Calculated properties

Task: estimate the r2SCAN on HSE06 geometries result for a defect pair of aluminum on a lattice site and indium on a lattice site (Al_Si–In_Si) in Si-I (charge -1, spin 1/2, about C3v symmetry, nucleus: Si with 4 Si at 2.35 to 2.36 Å, 5.81 Å from the atom with the most spin, mean of 3 alike) (remark: the isotropic part lacks core polarization).
Answer: isotropic ²⁹Si hyperfine parameter A_iso -10.5 MHz and anisotropic ²⁹Si hyperfine constant b (A∥ = a + 2b) -1.64 MHz

Task: estimate the DD-PBE0 on HSE06 geometries result for a defect pair of chlorine replacing carbon and hydrogen in an interstitial position (Cl_C–H_i) in 4H-SiC (space group #186) (4H polytype, charge -1, spin 1/2, on the hexagonal site of C, about C1 symmetry, nucleus: Si with 3 C at 1.83 to 1.84 Å, 1 Cl at 2.47 Å and 2 Si at 2.64 Å, with the most spin) (remark: the isotropic part lacks core polarization).
Answer: isotropic ²⁹Si hyperfine parameter A_iso -92.7 MHz and anisotropic ²⁹Si hyperfine constant b (A∥ = a + 2b) -41.5 MHz

Q: What does HSE06 hybrid DFT give for interstitial F in alpha-quartz SiO2 (space group P3221) (charge 0, spin 1/2, about C1 symmetry, nucleus: Si with 4 O at 1.59 to 1.62 Å, 3.63 Å from the atom with the most spin) (remark: the isotropic part lacks core polarization)?
A: The isotropic ²⁹Si hyperfine parameter A_iso is -7.65 MHz and the anisotropic ²⁹Si hyperfine constant b (A∥ = a + 2b) is -1.55 MHz.

Task: estimate the r2SCAN on HSE06 geometries result for tin replacing silicon (Sn_Si) in beta-Si3N4 (space group #176) (charge -1, spin 1/2, about Cs symmetry, nucleus: Si with 4 N at 1.68 to 1.76 Å, 3.07 Å from the atom with the most spin, mean of 2 alike) (remark: this charge is never the stable one; the isotropic part lacks core polarization).
Answer: isotropic ²⁹Si hyperfine parameter A_iso 7.09 MHz and anisotropic ²⁹Si hyperfine constant b (A∥ = a + 2b) -0.48 MHz